Computed values

Q: What does AM05 give for Al on the Mg site (Al_Mg) in hexagonal Ga3Mg (#194) (1 in 6) (remark: doubtful: it includes the strain energy of another functional's geometry)?
A: The substitution energy is 0.61 eV.